{"compound": "hydrogen at an interstitial site near the junction of orthorhombic-phase HfO₂(100) and amorphous SiO₂", "system": "1.5 Å deep in the amorphous SiO₂ measured from interface #2, number of bonds: 1 to O for charge +1 e, 1 to Hf and 1 to Si for charge -1 e", "method": "HISS", "remark": "one site in one model; shallow levels aren't counted; its depth differs with its charge", "lowest-formation-energy charge state at the VBM of orthorhombic HfO₂ [e]": 1, "stable charge q for E_F at the CBM of orthorhombic HfO₂ [e]": -1}